Calculated properties

orthorhombic BaF2 (Pnma); r2SCAN meta-GGA; electronic contribution to the dielectric constant from r2SCAN: 2.46 [experiment: BaF2 (Fm-3m): electronic permittivity 2.09]
PdBaCl6 (No. 166); r2SCAN+rVV10; density: 3.79 g/cm^3; ΔE vs. competing phases: 36 meV atom⁻¹; cohesive energy per atom: 3.32 eV per atom
TaNiCsSe3 (No. 63), no spin; r2SCAN meta-GGA; cell volume per atom: 24.6 Å^3/atom
ScMnLa2O6 (No. 14); DFT (PBE); ΔE_f: -3.02 eV per atom